Calculated properties

Formula & Space group & Case & Method & DOS near E$_{F}$ (about ±0.2 eV) [states/eV per atom] \\
\hline
YScGa & P4/nmm & (100) surface, 6.4 Å film & HSEsol & 0.758 \\